First-principles data

Formula & Space group & System & Functional & Remark & Result & experiment \\
\hline
In2PAs & P-4m2 & - & r²SCAN+rVV10 & - & me* 0.04 mₑ & - \\
γ′-Co₃Nb & - & - & r²SCAN & - & volume per atom 11.7 Å3/atom & - \\
Pt2GeSi & Pmc21 & - & vdW-DF-cx & doubtful: it includes the strain energy of another functional's geometry & formation enthalpy -0.56 eV atom⁻¹ & - \\
MgCl2 & - & sheet, two layers, parallel, Cl over Mg & PBE+D3(BJ) & - & calculated Eg 5.91 eV & - \\
A-type yttrium(III) oxide & No. 164 & - & PBEsol & - & calculated Eg 4.15 eV & Y2O3 (Ia-3): band gap 5.6 eV (approximate) \\
Bi₂Se₂Te & - & two-dimensional crystal, two layers, parallel, Se over Te & PBE+D3(BJ) & - & interlayer binding energy of the bilayer 0.416 J/m^2 & - \\
ordered Na₀.₅Li₀.₅Ta₀.₅Nb₀.₅O₃ & No. 146 & 2 + 2 superlattice & MS2 & doubtful: it includes the strain energy of another functional's geometry & formation enthalpy -2.73 eV atom⁻¹ & - \\
MnPtTeSe & Pmma & 1 + 1 superlattice & PBEsol & not the ground state & ρ 9.660 g/cc; mean NN distance 2.609 Å; cell length a 5.501 Å; lattice parameter b 3.733 Å; cell length c 7.643 Å; average bond length from Te to its 6 closest atoms 2.732 Å & - \\
RuZrPbSnO₆ & No. 160 & 2 + 2 superlattice & PBE & - & ρ 7.396 g/cc; mean NN distance 2.098 Å; cell length a 5.762 Å; cell length c 28.78 Å; average bond length from Pb to its 3 closest atoms 2.551 Å; average bond length from Sn to its 3 closest atoms 2.366 Å & - \\
ScGaAlN3 & I4mm & - & PBE & doubtful: it includes the strain energy of another functional's geometry & formation enthalpy -0.97 eV atom⁻¹ & - \\
molybdenum(IV) selenide & - & two-dimensional crystal, two layers, turned 180°, Se over a hollow & rev-vdW-DF2 & - & valence band maximum below the vacuum level 5.38 eV & - \\
chromium mononitride & No. 194 & - & r²SCAN & - & electronic density of states near the Fermi level (within about 0.4 eV) 0.574 states/eV per atom & - \\
SnCuLa & No. 194 & - & SevenNet-0 (machine-learned potential) & - & formation enthalpy -0.61 eV atom⁻¹ & - \\
ordered In₀.₂₅Ga₀.₂₅Al₀.₅As₀.₂₅P₀.₅Sb₀.₂₅ & No. 6 & 1 + 1 superlattice & LDA & doubtful: it includes the strain energy of another functional's geometry & formation enthalpy -0.28 eV atom⁻¹ & - \\
AgNaCl₂ & No. 123 & 1 + 1 superlattice & PET-MAD-S 1.6+D3(BJ) (machine-learned potential) & - & formation enthalpy -1.42 eV atom⁻¹ & - \\
Y₃SiGeF & No. 25 & 1 + 1 superlattice & PET-MAD-S 1.6 (machine-learned potential) & doubtful: it relaxed to a cell whose proportions differ from the given one's by over 8% & formation enthalpy -1.32 eV atom⁻¹ & - \\
MoHfCN & No. 164 & 2 + 2 superlattice & optB88-vdW & doubtful: it includes the strain energy of another functional's geometry & formation enthalpy -0.70 eV atom⁻¹ & - \\
boron monophosphide & - & two-dimensional crystal & HSE06 & - & calculated Eg 1.35 eV & - \\
rock-salt hafnium monocarbide & - & - & MS2 & - & electronic density of states near the Fermi level (within about 0.4 eV) 0.139 states/eV per atom & - \\
silver subfluoride (Ag2F) & P-3m1 & - & PBEsol & - & formation enthalpy -0.68 eV atom⁻¹ & formation enthalpy -211 kJ/mol (298.15 K) \\
rock-salt scandium mononitride & No. 225 & - & r²SCAN & - & Voigt–Reuss–Hill shear modulus 168.6 GPa; Young's modulus E in the Hill approximation 400.4 GPa; elastic stiffness coefficient c11 417.0 GPa; elastic stiffness coefficient c12 111.4 GPa; elastic stiffness coefficient c44 180.1 GPa; VRH Poisson's ratio 0.187 & - \\
Cd₂AsH & No. 123 & - & MACE-MPA-0 (machine-learned potential) & - & formation enthalpy 0.14 eV atom⁻¹ & - \\
ordered Zn₀.₅Cd₀.₅Se₀.₅Te₀.₅ & No. 156 & 4 + 4 superlattice & PBEsol & - & ρ 5.717 g/cc; mean NN distance 2.575 Å; cell length a 4.270 Å; cell length c 28.29 Å; average bond length from Cd to its 4 closest atoms 2.686 Å; average bond length from Zn to its 4 closest atoms 2.577 Å & - \\
NiCdO₂ & No. 156 & - & MACE-MPA-0 (machine-learned potential) & - & volume per atom 14.5 Å3/atom & - \\
BiSbSTe₂ & - & two-dimensional crystal, two layers, parallel, Te over Te & PBE+D3(BJ) & doubtful & conduction band minimum below the vacuum level 5.43 eV & - \\
CuNiPt & No. 156 & - & PBEsol & doubtful & electronic density of states near the Fermi level (within about 0.4 eV) 1.050 states/eV per atom; spin polarisation near the Fermi level -43.85 % & - \\
InBiSeTe₂ & - & two-dimensional crystal, two layers, parallel, Te over Se & PBEsol+D3 & doubtful & conduction band minimum below the vacuum level 5.14 eV & - \\
ordered Hf₁.₅Zr₀.₅SiN & No. 6 & - & PBE & - & electronic density of states near the Fermi level (within about 0.4 eV) 0.382 states/eV per atom & - \\
IrNi & No. 47 & 3 + 3 superlattice & PBE & - & average bond length from Ni to its 12 closest atoms 2.603 Å & - \\
titanium monoaluminide & No. 187 & 1 + 1 superlattice & TPSS & doubtful: the average over energy may be far from the value at the Fermi level itself, and can even change the other way & electronic density of states near the Fermi level (within about 0.4 eV) 1.051 states/eV per atom & - \\
Zn2SnSiO6 & R3 & - & r²SCAN & - & calculated Eg 2.78 eV & - \\
TaCsSe₃ & No. 186 & - & PBEsol & - & formation enthalpy -0.97 eV atom⁻¹ & - \\